{"compound": "Rh4CaNaGe4", "space_group": "No. 123", "method": "r²SCAN", "lowest energy change on exchanging the positions of two dissimilar atoms [eV]": -0.09}
{"compound": "Co4Fe", "space_group": "No. 87", "method": "r²SCAN", "lowest energy change on exchanging the positions of two dissimilar atoms [eV]": 0.11}
{"compound": "AlMo3V4", "space_group": "No. 229", "system": "elements: metals", "method": "r²SCAN", "lowest energy change on exchanging the positions of two dissimilar atoms [eV]": 0.25}
{"compound": "Al2Ni", "space_group": "No. 225", "system": "elements: metals", "method": "r²SCAN", "lowest energy change on exchanging the positions of two dissimilar atoms [eV]": 2.48}
{"compound": "Pd8Fe3", "space_group": "No. 65", "system": "elements: metals", "method": "r²SCAN", "lowest energy change on exchanging the positions of two dissimilar atoms [eV]": 0.09}
{"compound": "Sc2CaTe4", "space_group": "No. 166", "system": "elements: metals", "method": "r²SCAN", "lowest energy change on exchanging the positions of two dissimilar atoms [eV]": 1.00}
{"compound": "inverse perovskite InSc3N", "method": "r²SCAN", "lowest energy change on exchanging the positions of two dissimilar atoms [eV]": 5.57}
{"compound": "CoB", "space_group": "Pnma", "method": "r²SCAN", "remark": "another defect is cheaper", "lowest energy change on exchanging the positions of two dissimilar atoms [eV]": 5.18}
{"compound": "GaHg2AgSe4", "space_group": "No. 121", "method": "r2SCAN+rVV10", "lowest energy change on exchanging the positions of two dissimilar atoms [eV]": 0.17}
{"compound": "AgSr2Ge3", "space_group": "No. 69", "method": "r²SCAN", "lowest energy change on exchanging the positions of two dissimilar atoms [eV]": 0.82}
{"compound": "half-Heusler SnAuMn", "method": "r²SCAN", "lowest energy change on exchanging the positions of two dissimilar atoms [eV]": 1.61}
{"compound": "Ga2Cd2Se5", "space_group": "No. 4", "method": "r²SCAN", "lowest energy change on exchanging the positions of two dissimilar atoms [eV]": 0.41}
{"compound": "tetrataenite (NiFe)", "method": "r²SCAN", "lowest energy change on exchanging the positions of two dissimilar atoms [eV]": 0.51}
{"compound": "NiFe3Si", "space_group": "No. 160", "system": "elements: metals", "method": "r²SCAN", "lowest energy change on exchanging the positions of two dissimilar atoms [eV]": -0.57}
{"compound": "CaKAs", "space_group": "No. 129", "system": "elements: metals", "method": "r²SCAN", "lowest energy change on exchanging the positions of two dissimilar atoms [eV]": 1.65}
{"compound": "In2HgCu2S5", "space_group": "No. 8", "method": "r²SCAN", "lowest energy change on exchanging the positions of two dissimilar atoms [eV]": 0.07}
{"compound": "B2 ZnSc", "method": "r²SCAN", "lowest energy change on exchanging the positions of two dissimilar atoms [eV]": 2.12}
{"compound": "Co3Mn4", "space_group": "No. 139", "system": "elements: metals", "method": "r²SCAN", "lowest energy change on exchanging the positions of two dissimilar atoms [eV]": -0.78}
{"compound": "ordered Cd0.5Zn0.5Te", "space_group": "No. 122", "method": "r²SCAN", "lowest energy change on exchanging the positions of two dissimilar atoms [eV]": 0.10}
{"compound": "half-Heusler PtScSb", "method": "r²SCAN", "remark": "another defect is cheaper", "lowest energy change on exchanging the positions of two dissimilar atoms [eV]": 4.89}
{"compound": "ordered Mg0.5Hg0.5Te", "space_group": "No. 122", "system": "elements: metals", "method": "r²SCAN", "lowest energy change on exchanging the positions of two dissimilar atoms [eV]": -0.03}
{"compound": "Sn2Co2Th", "space_group": "No. 129", "method": "r²SCAN", "remark": "another defect is cheaper", "lowest energy change on exchanging the positions of two dissimilar atoms [eV]": 1.09}
{"compound": "calcite-type GaBO3", "method": "r²SCAN", "lowest energy change on exchanging the positions of two dissimilar atoms [eV]": 3.36}
{"compound": "AlGa2Fe6", "space_group": "No. 12", "method": "r²SCAN", "lowest energy change on exchanging the positions of two dissimilar atoms [eV]": 0.01}
{"compound": "In2CdCu2Se5", "space_group": "No. 8", "method": "r2SCAN+rVV10", "lowest energy change on exchanging the positions of two dissimilar atoms [eV]": 0.03}
{"compound": "Ta2ScS4", "space_group": "No. 44", "method": "r²SCAN", "lowest energy change on exchanging the positions of two dissimilar atoms [eV]": 1.22}
{"compound": "ordered Ge0.125Si0.875", "space_group": "No. 215", "method": "r²SCAN", "lowest energy change on exchanging the positions of two dissimilar atoms [eV]": -0.01}
{"compound": "Sn2NiPr3", "space_group": "No. 62", "method": "r²SCAN", "remark": "another defect is cheaper", "lowest energy change on exchanging the positions of two dissimilar atoms [eV]": 1.52}
{"compound": "In3CuSb2Te2", "space_group": "No. 115", "method": "r2SCAN+rVV10", "lowest energy change on exchanging the positions of two dissimilar atoms [eV]": 0.31}
{"compound": "Co13Cu2", "space_group": "P-1", "method": "r²SCAN", "lowest energy change on exchanging the positions of two dissimilar atoms [eV]": -0.11}
{"compound": "Ni2MnGa", "space_group": "I4/mmm", "method": "r²SCAN", "lowest energy change on exchanging the positions of two dissimilar atoms [eV]": 0.71}
{"compound": "InSc2S", "space_group": "No. 166", "method": "r²SCAN", "lowest energy change on exchanging the positions of two dissimilar atoms [eV]": 3.45}